Calculated properties

Compound & Method & Remark & Formation energy for charge state q = 0, with H2 gas as the source [eV] \\
\hline
H_ad on free-standing ML 2H-WS2 & r²SCAN+rVV10 & not checked against measurements & 1.87 \\